NaInTe2 (P-4m2)
functional: PBEsol
mean electron mass: 0.13 electron masses

Ag2HgSiSe3Te (Cm), biaxially strained by +1.5% in the (001) plane, cell otherwise fixed
functional: r2SCAN
remark: without LO-TO splitting
top optical phonon: 386 cm⁻¹